DFT results

When ottemannite Sn₂S₃ is calculated with r2SCAN+rVV10, the C44 is 19.3 GPa, the C55 is 19.6 GPa and the C66 is 32.2 GPa.
When Sc₂PdAg in P4/mmm, No. 123 is calculated with r2SCAN meta-GGA, the C11 is 145 GPa, the C12 is 81.7 GPa, the C13 is 86.1 GPa, the C33 is 129 GPa, the C44 is 39.6 GPa and the C66 is 40.4 GPa.
When ErRhSi in Pnma is calculated with r2SCAN meta-GGA, the C11 is 240 GPa, the C12 is 79.7 GPa, the C13 is 102 GPa, the C22 is 242 GPa, the C23 is 120 GPa and the C33 is 182 GPa.
We ran r2SCAN+rVV10 on AgSb2Te4 in R-3m and found that its C11 is 71.1 GPa, its C12 is 31.8 GPa, its C13 is 25.6 GPa, its C33 is 41.4 GPa, its C44 is 14.8 GPa and its C14 is 5.5 GPa.